Calculated properties

r²SCAN predicts that interstitially incorporated In in amorphous La$_{2}$O$_{3}$ (net charge +1, mean of per-cell minimum-energy sites) (remark: this method missed its lab check; a learned potential made the glass) has a first-neighbour distance of the In atom of 2.18 Å.
rev-vdW-DF2 predicts that an ordered monolayer of the amine C8H19N (R-NH2 → RNH2*, R = octyl) on pristine (100) face of TiC (5.36 × 10¹⁴ molecules/cm², 1 per cell) (remark: not checked against measurements) has an energy of reaction per attached molecule starting from the unfunctionalised substrate and the gas (negative if downhill) of -1.37 eV, a ΔE$_{rxn}$ per unit area (vs uncoated surface + gas, negative if exothermic) of -7.3 eV/nm² and a work function of the unfunctionalized surface of 4.69 eV.
HSE06-D3(BJ)//r²SCAN+rVV10 predicts that the etch step CHF3(g) → CF2 (near the surface, with no covalent bond to it) + F (on 1 Ti) + H (on 1 O), with the surface's Ti-O parted (CHF3 breaking its C-F bond) on clean (001) surface of anatase TiO$_{2}$ (1.28 nm² surface cell) (remark: not checked against measurements; a higher saddle may lie on the way; other bonds change too; the saddle covers only a later part of the step; the saddle covers only part of the step; the surface is metastable, as it has a lower form) has a transition-state energy relative to the final state, E$_{TS}$ − E$_{FS}$ of 0.22 eV.
r²SCAN+rVV10 predicts that the band of the O-H stretch of OH bonded to Ga and In (one mode per cell) at the reacting site before the step O-H* + Si2Cl6 → O-Si(SiCl3)Cl2* + HCl (SiCl3 = trichlorosilyl) on amorphous InGaZnO$_{4}$ slab bearing 6.9 OH per square nanometer of surface (cell area 1.2 nm²) (remark: not checked against measurements; one small patch, and a learned potential made the glass) has a per-cell infrared absorption intensity for light polarized normal to the surface of 13 km/mol.
PBEsol on r²SCAN geometries predicts that an interstitial Na atom in divanadium nitride (V$_{2}$N) in P-31m (remark: not checked against measurements) has a solution energy of Na relative to bulk Na of 7.41 eV.
r²SCAN predicts that a Zn atom (bonded to 5 O; to 4 O without the defect; 2.47 Å from the defect) at interstitial H (charge -1; as a hydroxyl; nearest metals Zn at 2.5 Å, Zn at 2.5 Å, In at 2.7 Å, In at 2.9 Å and Zn at 3.0 Å) in a-In-Zn-O (cation ratio In:Zn = 1:2) (remark: not checked against measurements; a learned potential made the glass; it may ionize in a larger cell; metals trap two of the electrons, and in HSE06 such forms are almost never as stable as charge +1; includes a lasting rearrangement of the glass; without the cell's charged background, about 0.2 eV higher per unit of positive charge; with the core hole its sign may differ) has an initial-state Zn 1s core-level shift (CLS) from the mean Zn binding energy in the defect-free film of 0.24 eV and an initial-state Zn 1s core-level binding energy shift relative to the same atom in the defect-free structure of 0.12 eV.
G0W0@ωB97X-D3(BJ)//ωB97X-D3(BJ) predicts that gaseous Sb(SiH3) (name: (silyl)antimony) (remark: not checked against measurements) has an electron binding energy of occupied level 1, numbered downward from the highest with degenerate levels taken together of 8.7 eV, an electron binding energy of occupied level 2, numbered downward from the highest with degenerate levels taken together of 9.4 eV, an electron binding energy of occupied level 3, numbered downward from the highest with degenerate levels taken together of 10.0 eV, an electron binding energy of occupied level 4, numbered downward from the highest with degenerate levels taken together of 12.7 eV, an electron binding energy of occupied level 5, numbered downward from the highest with degenerate levels taken together of 15.1 eV and an electron binding energy of occupied level 6, numbered downward from the highest with degenerate levels taken together of 16.6 eV.
r²SCAN+rVV10//rev-vdW-DF2 gives the dissociation step CF(a) → C(a) + F(a) on Ru(0001) with a pre-existing adlayer of 5.9 N atoms per nm² (surface cell area 1.02 nm²) (remark: not checked against measurements) a reaction energy for separately adsorbed reactants and products of 0.37 eV.